According to LDA, Yb-doped rocksalt AlN with 25% of the cation sites substituted (stress-free, one quasi-random Al36Yb12N48 cell) (remark: the same calculation in r2SCAN+rVV10 missed its lab check) has an energy relative to the wurtzite phase of 210.3 meV per formula unit.
At the RPBE//rev-vdW-DF2 level, the reaction IrO(Cp)* → Ir(Cp)* + O* on Ir(111) (remark: the barrier may be far too high, as the path may not begin at the reactant's lowest pose) shows an activation barrier from the adsorbed reactant of 0.16 eV.
At the PBE0-D3(BJ)//ωB97X-D3(BJ) level, gaseous PtOCl2 (name: dichlorooxoplatinum) (remark: not checked against measurements; a ground state's spin is unsure) shows an adiabatic ionization energy of 9.82 eV, a vertical electron affinity of 3.45 eV and an adiabatic electron affinity of 3.65 eV.
At the r2SCAN level, C on the Si site in alpha-quartz silicon dioxide (charge +1, C1 symmetry, atom: the defect's C, with 3 O as neighbours) shows an on-site force constant (stiffest axis, with all other atoms held) of 76.3 eV/Å², an on-site force constant (middle axis, with all other atoms held) of 71.7 eV/Å² and an on-site force constant (softest axis, with all other atoms held) of 18.5 eV/Å².